Calculated properties

compound  symmetry  case  method  result  measured
rocksalt CdS  Fm-3m  -  DFT-PBEsol  longitudinal acoustic velocity (polycrystalline average) 4.712 km s⁻¹; S-wave velocity of the polycrystalline material 2.510 km s⁻¹; Debye temperature from elastic wave velocities 309.4 K  CdS (P63mc): longitudinal speed of sound 4.5 km/s (single crystal, 300 K, piezoelectrically active mode), transverse speed of sound 1.76 km/s, Debye temperature 219 K
Hf<sub>3</sub>Ge<sub>2</sub>  P4/mbm  tin replacing hafnium (4-fold site), 1/18 substitution  r2SCAN+SOC  average DOS within approximately ±0.4 eV of the Fermi level 0.489 states/eV per atom  -